Formula; Symmetry; System; Functional; Isotropic ¹⁷O hyperfine coupling a [MHz]; Axial ¹⁷O hyperfine coupling b (A∥ = a + 2b) [MHz]; Quadrupole coupling eQVzz/h of ¹⁷O [MHz]; Field-gradient asymmetry η; Net spin on the atom (in its Voronoi cell) [electrons]; Net s spin on the atom (in its PAW sphere) [electrons]
cubic Y2O3; Ia-3; Cu on Y's site, charge -1, spin 1/2, on the Y site with 6 O at a mean 2.28 Å, about C1 symmetry, nucleus: O with 1 Cu at 2.13 Å and 3 Y at 2.24 to 2.34 Å, 2.13 Å from the atom with the most spin; hybrid DFT (HSE06); -33.8; -13.4; -2.54; 0.45; 0.077; 0.004